With r2SCAN molecular dynamics, we obtain for the recoil ejection of Mg from the surface of adsorbate-free MgO(100) (12.64 eV primary knock-on atom Mg, 0.04 Å deeper than the outermost atom, 5 Mg–O bonds to the slab, directed along the normal toward vacuum, 1.41 nm² cell, 0 K, one simulation) a height gained by the magnesium atom after 62.32 fs of 3.52 Å and a height gained by the magnesium atom after 86.32 fs of 4.03 Å.